Calculated properties

We ran rev-vdW-DF2 on the band of the twist of NH2 bonded to Hf and Si (mixed with the wag of NH2 bonded to Hf and Si; 2 modes per cell) at the reacting site before the step N-HfCl3* + N2H4 → N-HfCl2(NHNH2)* + HCl (earlier: HfCl4 binds at N-H and loses Cl as HCl) on β-Si3N4(0001) with 6.0 NH2/nm² and 6.0 NH/nm² (1.5 nm² per periodic cell) (remark: such values missed their lab check in r2SCAN+rVV10) and found that its harmonic wavenumber (intensity-weighted mean) is 953 cm-1. We ran rev-vdW-DF2 on the band of the bend of GeH bonded to Ge and two Si (2 modes per cell) at the reacting site after the step PH3(g) → PH2* + H* (at two bonded surface atoms (bare Ge and bare Ge)) on otherwise H-covered Si(110) (1.3 nm² cell) (remark: the product may have lower forms) and found that its harmonic wavenumber (intensity-weighted mean) is 555 cm-1. We ran PBEsol at r2SCAN's lattice on a complex of C on the Al site and C on the Al site (CAl–CAl) in α-aluminum oxide (charge +4, Ci symmetry, local vibrational mode: the highest of 6, shared by the defect's C and C) (remark: its lab check passed, but had no case like this) and found that its harmonic wavenumber is 1482 cm-1. We ran rev-vdW-DF2 on the band of the symmetric Ru-O stretch of O bonded to three Ru and Ti (the lower in wavenumber of 2 such; one mode per cell) at the reacting site after the step TiCl4 → TiCl3* + Cl* on Ru(0001), with a quarter layer of O in hcp hollows (2×2) (1.0 nm² per periodic cell) (remark: such values missed their lab check in r2SCAN+rVV10; the product may have lower forms) and found that its harmonic wavenumber is 334 cm-1.